First-principles data

PBEsol (partly with r2SCAN force constants) + T-matrix and Boltzmann transport gives nickel substituting for carbon (NiC) in 4H-SiC in #186 (polytype 4H, quasicubic carbon site, 1×10^20 charge-neutral defects per cm³, RTA solution at 300 K) (remark: the same calculation in r2SCAN missed its lab check; from a small supercell, whose images affect the defect strongly) a phonon frequency f_50 at 50% of the accumulated κ$_{ph}$ of 2.3 THz and a MFP at the 50% point of the phonon thermal conductivity accumulation function of 920 nm.